Calculations on the reaction of HF with Zr(OH)₃–OZr(OH)₃ (model compound for ZrO₂) that cleaves the Zr–O linkage in aqueous solution (6 extra explicit H2O, [etchant] = 1 M, incoming ligand coordinates to the metal first) with ωB97M-V/SMD//B3LYP-D4 (remark: this method missed its lab check; includes the metal's uptake of water; the metal may hold too few waters; forms with a further bridge, which can be much lower, were left out) yield an electronic energy of the third intermediate relative to the separated reactants (with the bond whole and a new group other than water on the metal) of -192.5 kJ/mol and an electronic energy of the product complex relative to the separated reactants of -202.5 kJ/mol.

Calculations on the aqueous cleavage of the Si-Si bond of Si(SiH3)F2-SiH3 (a cluster model of silicon) by F⁻ (6 further explicit waters, etchant at 1 mol/L, associative path) with ωB97M-V/SMD//B3LYP-D4 (remark: this method missed its lab check) yield an electronic energy of the third intermediate relative to the separated reactants (with the bond broken and a new group on the center) of -38.1 kJ/mol, an electronic energy of the fourth transition state relative to the separated reactants (2 H transfers) of -22.3 kJ/mol and an electronic energy of the product complex relative to the separated reactants of -188.9 kJ/mol.

With ωB97M-V/SMD//B3LYP-D4, we obtain for the aqueous cleavage of the Si-O bond of SiF-O at a corner of the prism Si6O9, on the edge between its two triangles, whose other corners bear H (a cluster model of SiO2) by water (3 further explicit waters, in pure water, associative path) (remark: this method missed its lab check) an electronic energy of the third intermediate relative to the separated reactants (adduct) of 11.7 kJ/mol, an electronic energy of the fourth transition state relative to the separated reactants (Si-O breaks) of 9.6 kJ/mol and an electronic energy of the product complex relative to the separated reactants of -33.8 kJ/mol.

Calculations on H₂F₃⁻-induced Si–O scission of Si(NH₂)₃-OSiH₃ (SiON cluster model) in water (associative attack at 1 molar etchant, with 3 more water molecules included explicitly) with ωB97M-V/SMD//B3LYP-D4 (remark: this method missed its lab check) yield an electronic energy of the third intermediate relative to the separated reactants (adduct) of -138.3 kJ/mol, an electronic energy of the fourth transition state relative to the separated reactants (Si-O breaks and H transfer) of -103.8 kJ/mol and an electronic energy of the product complex relative to the separated reactants of -140.5 kJ/mol.

With ωB97M-V/SMD//B3LYP-D4, we obtain for the aqueous cleavage of the Hf-O bond of Hf(OH)3-OHf(OH)3 (a cluster model of HfO2) by H3PO4 (no further explicit waters, etchant at 1 mol/L, a path on which the metal first binds the new group) (remark: this method missed its lab check; includes the metal's uptake of water; the metal may hold too few waters; forms with a further bridge, which can be much lower, were left out) an electronic energy of the third intermediate relative to the separated reactants (with the bond whole and a new group other than water on the metal) of -127.0 kJ/mol, an electronic energy of the fourth transition state relative to the separated reactants (Hf-O forms) of -116.0 kJ/mol, an electronic energy of the fourth intermediate relative to the separated reactants (with the bond whole and a new group other than water on the metal) of -160.2 kJ/mol, an electronic energy of the fifth transition state relative to the separated reactants (Hf-O breaks) of -112.2 kJ/mol and an electronic energy of the product complex relative to the separated reactants of -110.9 kJ/mol.

Calculations on the aqueous cleavage of the Si-N bond of Si(NHSiH3)(NH2)2-NHSiH3 (a cluster model of silicon nitride) by water (helped by NH3) (3 further explicit waters, etchant at 1 mol/L, associative path) with ωB97M-V/SMD//B3LYP-D4 (remark: this method missed its lab check) yield an electronic energy of the third intermediate relative to the separated reactants (adduct) of -35.9 kJ/mol, an electronic energy of the fourth transition state relative to the separated reactants (Si-N breaks) of -31.6 kJ/mol and an electronic energy of the product complex relative to the separated reactants of -104.0 kJ/mol.

Calculations on SiF₃–NHSi(CH₃)₃ + H2O (aqueous Si–N cleavage, SiCN cluster model) (pure water, 3 explicit water molecules added, via the associative pathway) with ωB97M-V/SMD//B3LYP-D4 (remark: this method missed its lab check) yield an electronic energy of the third intermediate relative to the separated reactants (adduct) of -82.4 kJ/mol and an electronic energy of the product complex relative to the separated reactants of -123.0 kJ/mol.